Computed values

rev-vdW-DF2 run on Cl2 Pt1 Te1 in C2/m finished: density = 5.75 g/cm^3, energy above the convex hull of competing phases = 67 meV/atom
r2SCAN+U run on Co2 O8 V3 in R-3 finished: density = 4.67 g/cm^3, energy above the convex hull of competing phases = 73 meV/atom
r2SCAN+rVV10 run on Cl1 Cu1 in Fm-3m finished: density = 5.11 g/cm^3, crystal binding energy relative to isolated atoms = 3.19 eV per atom [experiment: Cl1 Cu1 (F-43m): cohesive energy 3.16 eV per atom (heats of formation); Cl1 Cu1 (cubic, F-43m): density 4.14 g/cm³ (298 K)]
r2SCAN run on Fe5 O8 in C2/m finished: density = 4.88 g/cm^3, energy above the convex hull of competing phases = 48 meV/atom, crystal binding energy relative to isolated atoms = 5.12 eV per atom